Calculated properties

DFT-r2SCAN gives the (0001) face of hexagonal tantalum disilicide (thickness t = 11.0 Å) (remark: doubtful: it includes the strain energy of another functional's geometry) a surface energy σ of 2.51 J/m^2.
PET-OMAD-S (machine-learned potential) predicts that the (110) face of ordered Sc0.75In0.25N in P4/mmm (thickness t = 9.1 Å) has a surface energy σ of 1.16 J/m^2.
PET-OMat-S (machine-learned potential) gives the (11-20) surface of Mg5S3Se2 in R3m (4.1 Å film) a surface energy σ of 0.39 J/m^2.
DFT (LDA) gives the (010) face of dialuminum triselenide (Al2Se3) in Cc (thickness t = 13.4 Å) (remark: doubtful: it includes the strain energy of another functional's geometry) a surface energy σ of 0.50 J/m^2.